First-principles data

crystal, symmetry, theory, volume [Å³/atom]
LiPdAg3, No. 15, r²SCAN+rVV10, 16
Ti7MoN8, No. 225, r²SCAN+rVV10, 9
MgGa2SnN4, I-42m, r²SCAN+rVV10, 13